DFT results

Calculations on interstitial Cl in Mg3CdTe4 (P-43m) (an ordered alloy) with DD-RSH-CAM yield a distance from the Cl atom to its nearest neighbour, Mg (charge -1) of 2.48 Å.